1. Mg2FeTaN4 (P2/m): PBEsol (remark: not the ground state) average nearest-neighbor distance at the 6-coordinate Fe site 2.054 Å